DFT results

Compound & Space group & System & Theory & Remark & Result & experiment \\
\hline
VO2 & P63/mmc & - & HSE03 & - & computed bandgap 0.00 eV & VO2 (phase not stated): band gap = 0.6 eV (insulating phase) \\
PdPtMn$_{2}$ & P4/mmm & - & PBEsol & not the ground state & v$_{L}$ (polycrystal) 4.605 km s⁻¹; v$_{t}$ (polycrystal) 2.328 km s⁻¹; elastic Debye temperature θ$_{D}$ 319.4 K & - \\
SrZnGa & P63/mmc & - & r2SCAN & - & unit cell dimension a 4.491 angstrom; lattice constant c 8.584 angstrom; volumetric mass density 4.934 g/cm³; mean nearest-neighbor separation 2.850 angstrom & - \\
AuBaSi & Pmma & - & r2SCAN & - & intraband plasma frequency ω$_{p}$ (isotropic average) 3.662 eV; orientation-averaged ρλ product 27.14 10⁻¹⁶ Ω m² & - \\
CdFr$_{2}$Te$_{2}$ & Ibam & - & PBEsol & - & elastic Debye temperature θ$_{D}$ 87.38 K & - \\
ordered Mg$_{0.2}$Zn$_{0.8}$Te & I$\bar{4}$m2 & - & HSE06 & - & computed bandgap 2.35 eV & - \\
Sn$_{3}$CdZnO$_{8}$ & Cm & - & AM05 & - & cell volume per atom 13.2 Å3/atom & - \\
Ge$_{3}$Se & Cmcm & - & r2SCAN & - & near-Fermi-level density of states (DOS, window half-width ≈ 0.2 eV) 0.422 states/eV per atom & - \\
InAg$_{4}$Au & Pm & - & HSE06 & - & computed bandgap 0.00 eV & - \\
BaCaNb2B8 & Immm & - & PBEsol & - & near-Fermi-level density of states (DOS, window half-width ≈ 0.4 eV) 0.271 states/eV per atom; G$_{Hill}$ 158.0 GPa; Young's modulus E in the Hill approximation 364.7 GPa; highest Γ-point phonon frequency of the simulation cell 809.5 cm-1; energy relative to the composition-weighted average of CaNbB$_{4}$ and BaNbB$_{4}$ in their P6/mmm forms 45.79 meV atom⁻¹; ν (Hill average) 0.154 & - \\
NiAg2In & I4/mmm & on the lattice of AuAg2In & PBEsol & - & lowest optical phonon frequency at Γ (imaginary shown as negative) 70.46 cm-1 & - \\
ordered CuIn$_{0.5}$Al$_{0.5}$S$_{2}$ & I$\bar{4}$2m & -3% [001] uniaxial strain & r2SCAN & - & computed E$_{g}$^dir 0.857 eV & - \\